DFT results

With G0W0@HSE06 (with r2SCAN's spin-orbit coupling added), we obtain for MgZnO2 [Pmc21] (start: HSE06) a min. E_g^dir (G0W0+SOC, HSE06 start) of 5.17 eV and an excess of the smallest direct quasiparticle bandgap over the fundamental one in one-shot GW from HSE06, with spin–orbit interaction of 0.00 eV.